1. PtSnS3Te (No. 8), neutral Te-on-Sn antisite defect (TeSn) (site 2 of 2), 24-atom cell: HSE06+D3(BJ) N(E) within ~0.4 eV of E_F 0.075 states/eV per atom